First-principles data

Ce2N2Se (#164)
functional: r2SCAN
average Bader volume per Ce atom: 17.6 Å3
average Bader volume per N atom: 14.6 Å3
average Bader volume per Se atom: 29.2 Å3

Ge6LuMn6 (#191)
functional: r2SCAN
average Bader volume per Lu atom: 13.7 Å3
average Bader volume per Mn atom: 11.6 Å3
average Bader volume per Ge atom: 17.2 Å3

AgSbH2F8 (P-1)
functional: r2SCAN+rVV10
average Bader volume per Ag atom: 20.1 Å3
average Bader volume per Sb atom: 8.1 Å3
average Bader volume per H atom: 1.1 Å3
average Bader volume per F atom: 14.8 Å3

B2O3 (#12)
functional: r2SCAN+rVV10
average Bader volume per B atom: 1.4 Å3
average Bader volume per O atom: 14.6 Å3

Co4ScZn8 (#139)
functional: r2SCAN
average Bader volume per Sc atom: 11.7 Å3
average Bader volume per Co atom: 13.2 Å3
average Bader volume per Zn atom: 14.1 Å3

MnO5PSn (#2)
functional: r2SCAN+U
average Bader volume per Mn atom: 9.8 Å3
average Bader volume per Sn atom: 15.0 Å3
average Bader volume per P atom: 2.8 Å3
average Bader volume per O atom: 13.2 Å3

LaY6Pd3 (Cmc21)
functional: r2SCAN
average Bader volume per La atom: 32.1 Å3
average Bader volume per Y atom: 21.9 Å3
average Bader volume per Pd atom: 37.9 Å3

Co2Hf4In5 (#10)
functional: r2SCAN
average Bader volume per Hf atom: 15.7 Å3
average Bader volume per Co atom: 16.7 Å3
average Bader volume per In atom: 24.4 Å3

LaTiTa3O11 (C2)
functional: r2SCAN
average Bader volume per La atom: 18.7 Å3
average Bader volume per Ti atom: 7.1 Å3
average Bader volume per Ta atom: 8.9 Å3
average Bader volume per O atom: 13.4 Å3

Ti2Pt9Zn (P4/mmm)
functional: r2SCAN
average Bader volume per Ti atom: 8.7 Å3
average Bader volume per Pt atom: 16.9 Å3
average Bader volume per Zn atom: 10.1 Å3

spinel Sc2Te4Zn
functional: r2SCAN+rVV10
average Bader volume per Zn atom: 17.1 Å3
average Bader volume per Sc atom: 11.7 Å3
average Bader volume per Te atom: 41.6 Å3

K2AgCl3F (Immm)
functional: r2SCAN+rVV10
average Bader volume per K atom: 21.0 Å3
average Bader volume per Ag atom: 15.0 Å3
average Bader volume per Cl atom: 32.2 Å3
average Bader volume per F atom: 15.6 Å3

IrTi2V (#40)
functional: r2SCAN
average Bader volume per Ti atom: 10.6 Å3
average Bader volume per V atom: 12.4 Å3
average Bader volume per Ir atom: 26.0 Å3

GeMgO5Si (#15)
functional: r2SCAN
average Bader volume per Mg atom: 5.1 Å3
average Bader volume per Ge atom: 5.8 Å3
average Bader volume per Si atom: 2.8 Å3
average Bader volume per O atom: 14.2 Å3

CuLa4Pd3 (#25)
functional: r2SCAN
average Bader volume per La atom: 24.2 Å3
average Bader volume per Pd atom: 27.9 Å3
average Bader volume per Cu atom: 24.2 Å3

Sr2RhAs (Amm2)
functional: r2SCAN+rVV10
average Bader volume per Sr atom: 21.1 Å3
average Bader volume per Rh atom: 32.7 Å3
average Bader volume per As atom: 32.6 Å3

Fe5Ni3 (#69)
functional: r2SCAN
average Bader volume per Fe atom: 11.1 Å3
average Bader volume per Ni atom: 11.9 Å3

AgInTi (#63)
functional: r2SCAN
average Bader volume per Ti atom: 13.4 Å3
average Bader volume per Ag atom: 20.1 Å3
average Bader volume per In atom: 21.9 Å3

AuGaTe2 (#1)
functional: r2SCAN+rVV10
average Bader volume per Au atom: 26.5 Å3
average Bader volume per Ga atom: 16.2 Å3
average Bader volume per Te atom: 37.3 Å3

F6SnTl2Zn (#148)
functional: r2SCAN
average Bader volume per Tl atom: 27.6 Å3
average Bader volume per Zn atom: 8.5 Å3
average Bader volume per Sn atom: 18.0 Å3
average Bader volume per F atom: 14.2 Å3

Sr2RhIrO6 (C2/m)
functional: r2SCAN
average Bader volume per Sr atom: 14.6 Å3
average Bader volume per Rh atom: 11.6 Å3
average Bader volume per Ir atom: 12.2 Å3
average Bader volume per O atom: 11.5 Å3

AlFeNi2 (#139)
functional: r2SCAN
average Bader volume per Ni atom: 14.7 Å3
average Bader volume per Fe atom: 11.1 Å3
average Bader volume per Al atom: 6.0 Å3

Co2HfIr2TaZn2 (#115)
functional: r2SCAN
average Bader volume per Hf atom: 12.1 Å3
average Bader volume per Ta atom: 12.7 Å3
average Bader volume per Co atom: 12.9 Å3
average Bader volume per Ir atom: 20.9 Å3
average Bader volume per Zn atom: 11.3 Å3

Ag2BFO2 (#63)
functional: r2SCAN
average Bader volume per Ag atom: 21.4 Å3
average Bader volume per B atom: 1.6 Å3
average Bader volume per O atom: 15.4 Å3
average Bader volume per F atom: 15.1 Å3

OTeV (#59)
functional: r2SCAN+rVV10
average Bader volume per V atom: 9.2 Å3
average Bader volume per O atom: 9.5 Å3
average Bader volume per Te atom: 33.9 Å3

Ti8WSb2 (Immm)
functional: r2SCAN
average Bader volume per Ti atom: 13.4 Å3
average Bader volume per W atom: 29.5 Å3
average Bader volume per Sb atom: 30.5 Å3

AgScSe2 (#164)
functional: r2SCAN
average Bader volume per Ag atom: 19.2 Å3
average Bader volume per Sc atom: 10.7 Å3
average Bader volume per Se atom: 28.6 Å3

F6Hg2U (#162)
functional: r2SCAN+rVV10
average Bader volume per Hg atom: 26.9 Å3
average Bader volume per U atom: 15.1 Å3
average Bader volume per F atom: 14.2 Å3

Nb4PdS8 (#194)
functional: r2SCAN
average Bader volume per Pd atom: 15.4 Å3
average Bader volume per Nb atom: 12.9 Å3
average Bader volume per S atom: 21.7 Å3

Hf2Bi (C2/m)
functional: r2SCAN
average Bader volume per Hf atom: 20.0 Å3
average Bader volume per Bi atom: 30.5 Å3

LaPdIn4 (Cmcm)
functional: r2SCAN
average Bader volume per La atom: 24.4 Å3
average Bader volume per Pd atom: 22.0 Å3
average Bader volume per In atom: 24.6 Å3

Au4Ga2MgY (#166)
functional: r2SCAN
average Bader volume per Y atom: 15.1 Å3
average Bader volume per Mg atom: 5.3 Å3
average Bader volume per Au atom: 24.6 Å3
average Bader volume per Ga atom: 15.1 Å3